First-principles data

Ge2SSe [Cm] by PET-MAD-S 1.6 (machine-learned potential) (remark: doubtful: it relaxed to a cell whose proportions differ from the given one's by over 8%) -> B0 28 GPa